[SevenNet-0 (machine-learned potential)] Hg2MgTe3 [Cc]: lowest ω_opt(Γ) (< 0 if imaginary) = 21.97 cm⁻¹
[HSE06+D3] F6Mo [P-31m], 1.5 GPa: ΔV/V0 = -10.88 %
[BEEF-vdW] S8TiZr3 [Cmmm]: average volume per atom = 22.7 Å3/atom
[HSE06+D3(BJ)] rhombohedral InSe (remark: doubtful: it includes the strain energy of another functional's geometry): relative total energy (P63/mmc phase taken as zero) = -1.64 meV/atom
[r2SCAN] Sn2Se3Te [P-6m2]: DOS near EF (about ±0.4 eV) = 0.422 states/eV per atom
[r2SCAN] Al4GaSiY2 [Amm2], +1.5% (001) biaxial strain, out-of-plane dimension fixed: DOS near EF (about ±0.2 eV) = 0.231 states/eV per atom, mean in-plane stress (negative in compression) = 2.389 GPa
[RPA@r2SCAN] C4HfV2W [C2/m]: E_form = -0.45 eV/atom
[r2SCAN] MnNb2Pd9 [P4/mmm]: a = 3.927 Å, unit cell dimension c = 11.81 Å, density = 10.92 g cm⁻³, avg. NN distance rNN = 2.726 Å
[r2SCAN] LuSbO4 [I41/amd]: VRH shear modulus G = 51.14 GPa, isotropic Young's modulus in the Voigt–Reuss–Hill (VRH) scheme = 137.1 GPa, single-crystal elastic constant C11 = 240.3 GPa, single-crystal elastic constant C12 = 63.02 GPa, single-crystal elastic constant C13 = 98.98 GPa, single-crystal elastic constant C33 = 310.0 GPa
[LDA] SnSrZn [P-6m2], same cell size and shape as SrAgSn (remark: doubtful): mean magnitude of the group velocity on the Fermi surface = 6.279 10⁵ m/s
[PBEsol] Co5MoNbW [Amm2]: a = 4.172 Å, length of lattice vector b = 5.190 Å, unit cell dimension c = 8.982 Å, density = 11.39 g cm⁻³, avg. NN distance rNN = 2.497 Å
[BEEF-vdW] Co4Fe4Ga4NbTa3 [P-43m], 4 GPa: DOS near EF (about ±0.4 eV) = 0.555 states/eV per atom, degree of spin polarisation around EF = 64.52 %, largest atomic spin magnetic moment = 0.586 μB
[PBEsol] Ag5Ni3 [Cmmm], NSP calculation: energy with respect to the ferromagnetically initialized state = 1.38 meV per Ni atom
[PBEsol] MnS4Y2 [Fd-3m], +1% uniaxial strain parallel to [001]: density = 3.666 g cm⁻³, avg. NN distance rNN = 2.494 Å, distance from sulfur to the closest atom in its first coordination shell = 2.408 Å, distance from sulfur to the furthest atom in its first coordination sphere = 2.716 Å, mean transverse strain ε_trans = -0.370 % [measured: unstrained MnS4Y2 (orthorhombic, Cmcm): density 3.975 g/cm³ (X-ray density)]
[r2SCAN] LiBi4Nb3O14 [C2/c]: directional harmonic mean hole mass ⟨1/mh*⟩⁻¹ = 1.288 m₀
[PBEsol+DMFT] MnFePt6Ni [Fmm2]: theoretical electronic band gap = 0.00 eV